First-principles data

rev-vdW-DF2 predicts that Zr₂Pt₃SSe₉ (Cm) (remark: doubtful: the gap is so narrow that the bands may be inverted) has a hole mass (harmonic mean over directions) of 0.633 m_e.